Calculated properties

We ran r2SCAN+rVV10 on the reaction O-GeCl3* + NH3 → O-GeCl2(NH2)* + HCl (co-reactant's ligand exchange; following O-H* + GeCl4 → O-GeCl3* + HCl; the grafted Ge is bonded to one O of the surface) on hydroxylated α-cristobalite SiO<sub>2</sub>(101) (single silanols, 4.9 OH/nm²) (1.63 nm² supercell) (remark: this method missed its lab check on barriers) and found that its transition-state energy above the adsorbed reactants is 0.76 eV, its TS energy relative to isolated reactants is -0.13 eV, its backward activation energy from the adsorbed product complex is 0.16 eV and its overall ΔE‡ including the desorption step (greatest rise from any state to any that follows it) is 1.09 eV.